Simulation summary

* chromium manganese zinc carbide Cr2Mn4Zn3C3 (C2/c, no. 15): DFT (r2SCAN) E_f -0.04 eV/atom
* barium silver antimonide BaAg2Sb2 (P4/nmm, no. 129): r2SCAN+rVV10 E_f -0.58 eV/atom
* Sc4Pd2ZnGa (R-3m): DFT (r2SCAN) E_f -0.71 eV/atom
* scandium titanium arsenide ScTi3As2 (I4mm, no. 107): DFT (r2SCAN) E_f -1.01 eV/atom
* NaSrPO4 (Pnma, no. 62): DFT (r2SCAN) E_f -2.86 eV/atom
* yttrium rhodium zinc antimonide Y2Rh5Zn2Sb (P4/mbm, no. 127): DFT (r2SCAN) E_f -0.72 eV/atom
* intermetallic Zr4NbNi5Sn5 (R3m, no. 160): DFT (r2SCAN) E_f -0.65 eV/atom
* intermetallic Ba4SrAu3 (Cc, no. 9): DFT (r2SCAN) E_f -0.62 eV/atom
* copper manganese gallium telluride Cu2MnGaTe4 (I-42m, no. 121): r2SCAN+rVV10 E_f -0.30 eV/atom
* platinum indium telluride Pt2InTe3 (P-3m1, no. 164): r2SCAN+rVV10 E_f -0.48 eV/atom
* MnTa6C3S6 (C2/m, no. 12): DFT (r2SCAN) E_f -1.06 eV/atom
* intermetallic CoPt12Zn3 (P4/mmm, no. 123): DFT (r2SCAN) E_f -0.31 eV/atom